DFT results

With r2SCAN, we obtain for NiGaS2 (P-4m2) an average net Bader charge per Ni atom of 0.54 e, an average net Bader charge per Ga atom of 1.25 e and an average net Bader charge per S atom of -0.90 e.
With r2SCAN, we obtain for monoclinic Ca<sub>5</sub>MgCu<sub>4</sub> (C2/m) a NN Cu–Cu separation of 2.48 Å, a NN Mg–Cu separation of 2.57 Å and a NN Ca–Cu separation of 2.93 Å.
Calculations on tetragonal Sc<sub>4</sub>MgCo<sub>3</sub> (P4/mmm) with r2SCAN yield an imaginary part of the interband dielectric function at 0.5 eV of 33, an imaginary part of the interband dielectric function at 0.75 eV of 23, an imaginary part of the interband dielectric function at 1 eV of 29, an imaginary part of the interband dielectric function at 1.25 eV of 20, an imaginary part of the interband dielectric function at 1.5 eV of 19 and an imaginary part of the interband dielectric function at 2 eV of 16.
Calculations on C1b MgAgAs with r2SCAN yield a ⟨V<sub>Bader</sub>⟩(Mg) of 6.7 Å^3, a ⟨V<sub>Bader</sub>⟩(Ag) of 23.6 Å^3 and a ⟨V<sub>Bader</sub>⟩(As) of 31.7 Å^3.
Calculations on tetragonal TiNbZn<sub>2</sub> (P4/mmm) with r2SCAN yield a density of electronic states at ε<sub>F</sub> of 0.59 per eV per atom.
Calculations on tetragonal BaNiAgP (P4/nmm) with r2SCAN yield a plasma energy ħω_p of 4.19 eV, a v<sub>F</sub>,rms of 5.30 ×10⁵ m/s, a figure of merit ρ<sub>0λ</sub> of 16.4 ×10⁻¹⁶ Ω m², a lowest Drude plasma frequency of 1.67 eV, a largest principal plasma frequency of 4.99 eV and a product of resistivity and electron mean free path along the most favourable axis of 11.9 ×10⁻¹⁶ Ω m².
Calculations on trigonal CsHgAsCl<sub>6</sub> (P312) with HSE06 yield a theoretical minimum vertical gap between the valence and conduction bands of 4.01 eV, a theoretical E<sub>g</sub> (with SOC) of 3.81 eV and a theoretical direct gap E<sub>g</sub>,dir with spin-orbit coupling included of 4.00 eV.
With r2SCAN, we obtain for rhombohedral Li<sub>4</sub>Ho<sub>3</sub>YS<sub>8</sub> (R-3m) a ⟨V<sub>Bader</sub>⟩(Li) of 3.9 Å^3, a ⟨V<sub>Bader</sub>⟩(Ho) of 14.8 Å^3, a ⟨V<sub>Bader</sub>⟩(Y) of 14.0 Å^3 and a ⟨V<sub>Bader</sub>⟩(S) of 31.1 Å^3.
With r2SCAN, we obtain for CrCo3Ni (P-1) an enthalpy of formation of 0.15 eV per atom.
Calculations on tetragonal Cu<sub>4</sub>OF<sub>6</sub> (P4<sub>2</sub>/nmc) with r2SCAN+U yield a magnitude of the O quadrupole coupling constant of 0.491 MHz and a highest-frequency O NQR line of 0.147 MHz.
With r2SCAN, we obtain for monoclinic Pd<sub>7</sub>Bi<sub>2</sub>Te<sub>2</sub> (C2/m) an unscreened free-carrier plasma energy ħω_p of 3.60 eV, a minimum principal-axis bare plasma energy ħω_p,min of 3.23 eV, a lowest volume plasmon energy E<sub>p</sub> of 14.58 eV, a LSPR quality factor −ε′/ε″ (λ = 633 nm) of 0.07, an absorptance averaged over the solar spectrum in the opaque limit of 42 % and a VLT (10 nm film) of 26 %.
With r2SCAN, we obtain for orthorhombic Ti<sub>12</sub>NbSn<sub>3</sub> (Pmmm) a total spin mag. moment incl. SO coupling of 5.60 μB per formula unit.